DFT results

[one-shot HSE06 on r²SCAN+rVV10 orbitals and geometries] freestanding (110)-oriented tetragonal ZrO2 (P42/nmc) thin film with a thickness of 6 cation layers, orientation given for a 3.6 × 3.6 × 5.2 Å bulk cell, excess oxygen bound as peroxide, 2 O per 26 Å² cell on each surface (remark: not checked against measurements; the bare film is only metastable; it may have no barrier to the lower form; only metastable): energy change from the bare film (per O added as a peroxide, taking up O2, negative if favorable) = 0.178 eV, change in ionisation energy from the bare film (from the bulk band edge, mean of both faces) = 0.34 eV
[r²SCAN+rVV10] wurtzite ZnO (0001) slab model (space group P63mc, 6 cation layers, no substrate), 2×2 supercell, 3 OH⁻ adsorbed on the positive surface and as many H⁺ on the negative surface per 36 Å² cell (remark: not checked against measurements; unsure, as the film's gap is nearly or fully closed in r2SCAN+rVV10; includes the effect of the field from its faces' net charge; the bare film is only metastable): energy change from the bare film (per pair of charges put on the faces, taking up H2O, negative if favorable) = -1.637 eV
[r²SCAN on r²SCAN+rVV10 geometries] polar o-phase (Pca21) HfO2 (101) film with 8 layers of metal ions and vacuum on both sides, P ∥ c, 3 NH3(ads) per face, 36 Å² cell (remark: not checked against measurements; includes the effect of the field from its faces' net charge; the bare film is only metastable; it may have no barrier to the lower form; only metastable): energy change from the bare film (per NH3 taken up, negative if favorable) = -1.063 eV
[LDA on r²SCAN+rVV10 geometries] a free-standing (110) film of 6 cation layers cut from tetragonal (P42/nmc) Hf0.5Zr0.5O2, indexed on a 3.6 × 3.6 × 5.2 Å cell, Hf and Zr in alternate planes, with 1 H2O taken up on each face per 26 Å² cell (remark: the same calculation in r2SCAN+rVV10 missed its lab check; the bare film is only metastable; it may have no barrier to the lower form; only metastable): energy change from the bare film (per H2O taken up, negative if favorable) = -2.456 eV
[r²SCAN+rVV10] free-standing θ-Al2O3(001) slab (C2/m) with 6 cation layers, p(2×1), on each face 1 sets of 3 O exchanged for 2 N per 34 Å² cell, hkl on a = 11.8, b = 2.9, c = 5.6 Å (remark: not checked against measurements): energy change from the bare film (per 3 O replaced by 2 N, taking up NH3 and giving off H2O, negative if favorable) = 5.554 eV, change in ionisation energy from the bare film (from the bulk band edge, mean of both faces) = -2.28 eV